First-principles data

According to HSEsol, a neutral Cr vacancy in Nb2Cr (I4/mmm) (27-atom cell) has a near-Fermi-level density of states (DOS, window half-width ≈ 0.4 eV) of 0.708 states/eV per atom. According to DFT-HSE06, neutral Zr on the Nb site in Nb2ZrP (Cmcm) (24-site supercell) has a near-Fermi-level density of states (DOS, window half-width ≈ 0.4 eV) of 0.393 states/eV per atom. According to DFT-r2SCAN, the (11-20) surface of LaPdSi (P63/mmc) (4.2 Å film) has an average nearest-neighbor distance ⟨dNN⟩ of 2.588 angstrom, an extent of the slab's atomic coordinates along the surface normal of 1.989 angstrom and a minimum nearest-neighbour distance of 2.355 angstrom. According to MACE-MPA-0+D3(BJ) (machine-learned potential), ordered W0.5Mo0.5S0.5Se1.5 (P21/m) (remark: without LO-TO splitting) has a maximum zone-center phonon frequency (no LO-TO splitting) of 395 cm⁻¹.